Computed values

Compound & System & Theory & Remark & E$_k$(projectile) at t = 57.2 fs [eV] & E$_k$(projectile) at t = 97.9 fs [eV] & E$_k$(projectile) at t = 165 fs [eV] & E$_k$(projectile) at t = 215.3 fs [eV] & E$_k$(projectile) at t = 265.8 fs [eV] & E$_k$(projectile) at t = 317.6 fs [eV] \\
\hline
reconstructed β-Si$_3$N$_4$(0001) surface, free of adsorbates & one impact of a neutral 25 eV Ar atom, normal-incidence trajectory aimed 0.1 Å off the highest atom (N), 0.10 Å from N at the top and 1.47 Å from Si at depth 0.6 Å below the top, slab at 0 K, depths from the highest host atom, positive downward & r2SCAN molecular dynamics & one trajectory, not a mean & 0.82 & 0.30 & 1.14 & 1.31 & 1.31 & 1.34 \\